Simulation summary

ion-pair production in the gas phase (e + AlH(NH2)2 → Al(NH2)2⁺ + H⁻ + e) was studied in CCSD(T)//ωB97X-D3(BJ) (remark: not checked against measurements), where its 0 K thermochemical limit for the reaction equals 9.66 eV.
the gas-phase dissociative ionization e⁻ + TiCl3(NEt2) → TiCl3 + NEt2⁺ (rearranged) + 2 e⁻ was studied in ωB97M-V//ωB97X-D3(BJ) (remark: not checked against measurements), where its 0 K thermochemical limit for the reaction equals 8.00 eV.